First-principles data

compound, space group, case, functional, remark, result
wurtzite GaN with Sc on 50% of the cation sites, -, "(0001) film at +1% biaxial strain, one quasi-random Ga24Sc24N48 cell, single domain", r²SCAN+rVV10, this method missed its lab check, "out-of-plane d33,f of a substrate-clamped film 24.57 pm/V"
amorphous-phase InGaZnO₄, -, "O atom (bonded to 1 In and 2 Ga; 2.76 Å from the defect) at an O vacancy holding one H (charge +1; as H on metal; the missing O was bonded to 1 In, 1 Ga and 2 Zn; nearest metals Ga at 1.9 Å, Zn at 2.3 Å, Zn at 2.4 Å, In at 2.5 Å and Zn at 3.2 Å)", r²SCAN, such values missed their lab check; a learned potential made the glass, ¹⁷O quadrupole coupling C_Q (eQV_zz/h) 6.18 MHz; η (EFG) 0.57
polar orthorhombic (Pca21) ZrO2 with Al on 6.25% of the cation sites and compensating vacancies on 1.56% of the O sites, -, "clamped to the polar phase's (001) plane at -1% biaxial strain, in its own lowest orientation, one quasi-random Zr30Al2O63 cell", r²SCAN+rVV10, -, effective number of nearest neighbors of Al 5.0; mean bond distance of Al to its bonded neighbours 1.899 Å; effective number of nearest neighbors of Zr 6.6; mean bond distance of Zr to its bonded neighbours 2.132 Å; effective number of nearest neighbors of O 3.3; mean bond distance of O to its bonded neighbours 2.114 Å
amorphous In-Ga-Zn-O (In:Ga:Zn = 2:1:2), -, "In atom (bonded to 5 O; 2.59 Å from the defect) at interstitial H (charge -1; as a hydroxyl; nearest metals In at 2.6 Å, Zn at 2.7 Å, In at 2.7 Å, In at 2.7 Å and In at 2.8 Å)", r²SCAN, "such values missed their lab check, which had only other elements; a learned potential made the glass; it may ionize in a larger cell; metals trap two of the electrons, and in HSE06 such forms are almost never as stable as charge +1; includes a lasting rearrangement of the glass", C_Q(¹¹⁵In) -175 MHz; η (EFG) 0.42
LaF⁺ + F + 2e⁻ channel in electron ionization of gaseous LaF₂, -, -, ωB97M-V//ωB97X-D3(BJ), not checked against measurements, thermochemical threshold at 0 K 12.09 eV
reaction [AsO₂(OH)₂]⁻ + H₂O₂ ⇌ [AsO₂(HO₂)(OH)]⁻ + H₂O in aqueous solution, -, "ligand, in any protonation state: peroxide", r²SCAN-D4/SMD//B3LYP-D4 with no outer waters, "not checked against measurements, and ωB97M-V/SMD's mean absolute error on binding constants is 8.1 log units", log K at 25 °C -1.0
ZrO₂ with the tetragonal P42/nmc structure, -, "epitaxially strained to the (111) plane of the polar phase at -1% biaxial strain, in its own lowest-energy orientation", r²SCAN+rVV10, not checked against measurements, tr(ε∞)/3 5.11
TaSi₂, P6₂22, cobalt substitutional on tantalum (CoTa), RPBE on r²SCAN geometries, not checked against measurements, dissolution energy of Co with elemental bulk Co and Ta as reference states 1.87 eV
dissociative attachment process e + WOBr₄ → O⁻ + WBr₄ in the gas phase, -, -, r²SCAN-D4//ωB97X-D3(BJ), not checked against measurements, thermochemical threshold at 0 K 4.67 eV
polar o-phase (Pca21) Hf₀.₅Zr₀.₅O₂ (011) film with 8 layers of metal ions and vacuum on both sides, -, "polar axis c, Hf and Zr in alternate planes, with 1 × (O²⁻ added on the positive face and O²⁻ taken off on the negative face) per 37 Å² cell", r²SCAN+rVV10, not checked against measurements; it may have no barrier to the lower form; only metastable; the k-mesh can miss a band edge, "depth of the bulk conduction band minimum below the vacuum level of the positive polar face 2.65 eV; electron affinity E_vac − EC (bulk EC, surface with negative bound polarization charge) 1.19 eV"
fluorine-passivated wurtzite ZnO(101̄0) with 11.9 fluorine atoms per nm², -, "reaction Zn(NMe2)* + F* + Ga(NMe2)3(g) → Zn(NMe2)2* + GaF(NMe2)2(g) at a top Zn atom (originally bonded to 4 F and 1 O), cell area 1.34 nm²", HSE06-D3(BJ)//r²SCAN+rVV10, "not checked against measurements; the last uptake includes an O atom's return to its site; the surface is metastable, as it has a lower form", reaction energy of the ligand uptake step -0.46 eV
gaseous HNO⁺, -, "doublet, cation of: nitroxyl", ωB97X-D3(BJ), -, "harmonic vibrational wavenumber (mode 1 of 3, in increasing order) 1086 cm⁻¹; harmonic vibrational wavenumber (mode 2 of 3, in increasing order) 2119 cm⁻¹; harmonic vibrational wavenumber (mode 3 of 3, in increasing order) 2849 cm⁻¹"
α-quartz SiO₂, P3₂21, "potassium interstitial (Kᵢ), μ_tot(q = 0) = 1 μB, μ_tot(q = -1) = 0 μB, q = -1 in a metastable atomic configuration", r²SCAN, one charge is never the lowest (negative U); this method missed its lab check, ε(0/−) − Ev 6.21 eV; Ec − ε(0/−) 0.40 eV
MgNiGe, Pnma, -, r²SCAN, not checked against measurements, "electron-phonon coupling strength λ 0.348; λtr along the a axis 0.346; λtr along the b axis 0.354; λtr,c 0.310; logarithmic mean phonon energy, ω_log 14.8 meV"
the gas-phase dissociative ionization e⁻ + AsO2F → AsOF + O⁺ + 2 e⁻, -, -, CCSD(T)//ωB97X-D3(BJ), not checked against measurements, thermochemical threshold at 0 K 16.24 eV
rock-salt MgO, -, "hydrogen interstitial (Hᵢ), lowest-energy configuration for each charge state", HSE06, not checked against measurements, "CTL (+1/-1) referenced to the valence band edge, cell volume changed hydrostatically by -1.5% 4.892 eV; CTL (+1/-1) referenced to the valence band edge, cell volume changed hydrostatically by +1.5% 4.790 eV; defect level (+1/-1) above Ev with -2% biaxial strain in the (001) plane, in the energetically preferred orientation 4.855 eV; defect level (+1/-1) above Ev with +2% biaxial strain in the (001) plane, in the energetically preferred orientation 4.701 eV; (+1/-1) charge transition level above the VBM at -1% strain under uniaxial stress along [110], most favorable defect orientation 4.838 eV; (+1/-1) charge transition level above the VBM at +1% strain under uniaxial stress along [110], most favorable defect orientation 4.783 eV"
gas-phase reaction Cu(iPr-amd) → CuH + CH3CH(CH3)NC(CH3)NC(CH3)CH3, -, "iPr-amd: N,N'-diisopropylacetamidinate", PBE0-D3(BJ), not checked against measurements, "molar reaction enthalpy at 298 K 134.1 kJ/mol; ΔrS at 298 K, 1 bar 159 J/(mol K)"
clean Si(111)-2×2 with adatoms, -, "reaction SiH3Cl(g) → SiH2Cl* + H* (dissociative adsorption; SiH2Cl goes to the Si rest atom and H to the Si adatom) at an adatom and the nearest rest atom (bare Si and bare Si), simulation cell of area 1.54 nm²", transition-state theory on rev-vdW-DF2//r²SCAN+rVV10, r2SCAN+rVV10 missed its lab check on barriers, lg(r/s⁻¹) per vacant site for reaction from the gas phase at 400 °C and 1 Torr 0.8; lg(r/s⁻¹) per vacant site for reaction from the gas phase at 600 °C and 1 Torr 1.1; lg(r/s⁻¹) per vacant site for reaction from the gas phase at 800 °C and 1 Torr 1.3; lg(r/s⁻¹) per vacant site for reaction from the gas phase at 1000 °C and 1 Torr 1.5; lg(k/s⁻¹) for passage over the barrier from the adsorbed state at 400 °C 7.7; lg(k/s⁻¹) for passage over the barrier from the adsorbed state at 600 °C 8.5
one Ag atom on free-standing monolayer GaSe with one Se vacancy in the upper face, -, where it lands from above, r²SCAN+rVV10, -, electrons lost by Ag according to Bader charge analysis -0.21 e; Hirshfeld magnetic moment of Ag 0.20 Bohr magnetons; total magnetic moment 1 Bohr magnetons; shortest Ag–Ga distance d_min 2.51 Å
Rh₄Pb₅, Fmmm, "relaxed using the r2SCAN functional, a the shortest axis and c the longest", GGA-PBEsol, -, Sharvin conductance per unit area through the (001) plane 0.344 ×10¹⁵ S/m²; Sharvin conductance per unit area through the (100) plane 0.244 ×10¹⁵ S/m²; Sharvin conductance per unit area through the (010) plane 0.224 ×10¹⁵ S/m²; Sharvin conductance per unit area through the (110) plane 0.247 ×10¹⁵ S/m²; Sharvin conductance per unit area through the (101) plane 0.250 ×10¹⁵ S/m²; Sharvin conductance per unit area through the (011) plane 0.253 ×10¹⁵ S/m²
Ta₄N₅, I4/m, cobalt interstitial (Coᵢ), r²SCAN, -, QTAIM atomic charge q(Co) 0.87 e; μ(Co) 1.91 Bohr magnetons; relaxation volume ΔV_rel 3.6 Å³; closest Co-N contact 2.17 Å
amorphous In-Ga-Zn-O (In:Ga:Zn = 1:3:2), -, "Ga atom (with a share of the trapped electrons; neighbours O at 1.87, 1.89 and 1.94 Å; nearest metal Ga at 2.48 Å; 1.52 Å from the defect) at an O vacancy holding one H (charge -1; as H on metal; the missing O was bonded to 1 In and 2 Ga; nearest metals Ga at 1.5 Å, Ga at 1.7 Å, In at 2.7 Å, Zn at 3.1 Å and In at 3.5 Å)", LAK ΔSCF on r²SCAN geometries, "not checked against measurements; a learned potential made the glass; metals trap two of the electrons, and in HSE06 such forms are almost never as stable as charge +1; without the cell's charged background, about 0.2 eV higher per unit of positive charge", core-electron binding energy shift ΔCEBE of Ga 2p from the Ga mean in the defect-free film -0.45 eV
wurtzite GaN, P6₃mc, "beryllium interstitial (Beᵢ), lowest-energy configuration for each charge state", HSE06, not checked against measurements, "E_f(strained) − E_f(unstrained) for q = +2 at EF = E_VBM, hydrostatic ΔV/V0 = -1.5% 130 meV; E_f(strained) − E_f(unstrained) for q = +2 at EF = E_VBM, hydrostatic ΔV/V0 = +1.5% -128 meV; ΔE_form (-2% biaxial strain, (001) plane, q = +2, EF at VBM) 272 meV; ΔE_form (+2% biaxial strain, (001) plane, q = +2, EF at VBM) 6 meV; formation energy relative to the unstrained crystal at -1% strain under [100] uniaxial stress, charge +2, Fermi energy at the valence band edge 120 meV; formation energy relative to the unstrained crystal at +1% strain under [100] uniaxial stress, charge +2, Fermi energy at the valence band edge 28 meV"
Cu2O(100) with 5.6 bridging OH per nm² (a model of copper's native oxide), -, "reaction Mo(MeCp)(CO)2(NO) → Mo(MeCp)(CO)(NO)* + CO (Mo(MeCp)(CO)2(NO) = dicarbonyl(methylcyclopentadienyl)(nitrosyl)molybdenum), 1.43 nm² cell, gas at 10 Pa", transition-state theory on HSE06-D3(BJ)//r²SCAN+rVV10, r2SCAN+rVV10 missed its lab check on sticking probabilities; with estimated vibrations, "log10 of the net rate per site in s⁻¹ at 150 °C, ignoring competing reactions -10.8; log10 of the net rate per site in s⁻¹ at 250 °C, ignoring competing reactions -9.1; log10 of the net rate per site in s⁻¹ at 350 °C, ignoring competing reactions -7.9; log10 of the net rate per site in s⁻¹ at 450 °C, ignoring competing reactions -7.0"
clean Ge(001)-2×1, -, "neutral B atom on Ge's site, 1.28 nm² cell", r²SCAN+rVV10, this method missed its lab check; includes a rearrangement of the surface, energy of the atom in the second layer relative to the ninth layer 0.00 eV
"iPrOH adsorbed on Ge(100)-(2×1), with one Cl on each dimer atom", -, "undissociated, 0.78 molecules/nm²", RPBE-D3//r²SCAN+rVV10, not checked against measurements, binding energy to the surface (negative if bound) -0.29 eV
amorphous Ga-Zn oxide (Ga:Zn = 2:1), -, "O atom (bonded to 3 Ga; 3.48 Å from the defect) at an O vacancy holding one H (charge +1; as H on metal; the missing O was bonded to 2 Ga and 1 Zn; nearest metals Ga at 1.8 Å, Zn at 2.2 Å, Ga at 2.8 Å, Ga at 3.1 Å and Ga at 3.3 Å)", r²SCAN, such values missed their lab check; a learned potential made the glass, ¹⁷O quadrupole coupling C_Q (eQV_zz/h) 5.29 MHz; η (EFG) 0.14
gaseous InF(NH2), -, name: amidofluoroindium, binary-encounter-Bethe (BEB) theory on Hartree-Fock orbitals with an ωB97M-V threshold, not checked against measurements, electron-impact TICS at 70 eV 7.11 Å²; electron-impact TICS at 100 eV 7.25 Å²; electron-impact TICS at 200 eV 6.30 Å²; electron-impact TICS at 500 eV 4.04 Å²; electron-impact TICS at 1000 eV 2.55 Å²
the reaction CH3CCHC* → CH2CCHC* + H* on Ru(10-15), -, -, harmonic transition-state theory on r²SCAN+rVV10//rev-vdW-DF2, the same calculation in rev-vdW-DF2 missed its lab check on barriers, "log10 of the rate constant of the forward reaction in s⁻¹ at 200 °C 9.3; log10 of the rate constant of the forward reaction in s⁻¹ at 300 °C 9.8; log10 of the rate constant of the forward reaction in s⁻¹ at 400 °C 10.2; log10 kb (s⁻¹ per site, unit coverages) at 300 °C 7.4"
LiNbO3-type LiTaO₃, -, aluminum substitutional on tantalum (AlTa), DD-RSH-CAM, this charge state isn't settled, "shortest Al–O bond length, q = +4 1.72 Å; off-center displacement of Al (charge state +4) 0.72 Å; shortest Al–O bond length, q = +3 1.72 Å; off-center displacement of Al (charge state +3) 0.72 Å; shortest Al–O bond length, q = +2 1.72 Å; off-center displacement of Al (charge state +2) 0.63 Å"
monoclinic HfO₂, P2₁/c, "tungsten substitutional on hafnium (WHf), charge 0, spin 1, about C1 symmetry, nucleus: W with 7 O at 2.02 to 2.19 Å, part of the defect and with the most spin", PBEsol on HSE06 geometries, "transition-metal guests' couplings missed their lab check; the orbital term is left out, and may be large; the isotropic part lacks core polarization", b(¹⁸³W) (hyperfine tensor with A∥ = a + 2b) 9.73 MHz
SiH3SiHSiH3 adsorbed on Si-terminated CoSi2(111) precovered with 16.1 Si per nm², -, 1.12 nm² cell, r²SCAN+rVV10//rev-vdW-DF2, the same calculation in rev-vdW-DF2 missed its lab check on clean surfaces; a bond is so stretched that an adsorbate may be little more than its pieces; an adsorbed state may be short-lived, ΔE_ads relative to the clean surface (positive = weaker adsorption) 0.92 eV